CoSi2(111) without adsorbates, its outer trilayer consisting of one Co plane between two Si planes, I atom (bonded to Si, and to Co of the surface) of intact adsorbed SiI4, coverage 0.91 per nm² by r2SCAN+rVV10 (remark: at best metastable, as a reacted form is lower) -> internuclear distance of the iodine-silicon bond 2.60 Å, I–Co(surf) bond length 2.71 Å, height z (z = 0 at the top heavy atom of the adsorbate-free surface) 2.3 Å